We ran r2SCAN+rVV10 on wurtzite ZnO(0001), hydroxylated (5.6 bridging OH nm⁻²), after HCl uptake of 3.7 nm⁻² (periodic surface cell, 1.08 nm² in area) (remark: a rebuilt layer, which a real surface needn't reach; the polar slab has an unscreened field) and found that its vacuum-referenced valence-band maximum (VBM) of the slab is -6.60 eV and its lowest empty electronic level of the slab, measured from vacuum is -4.86 eV.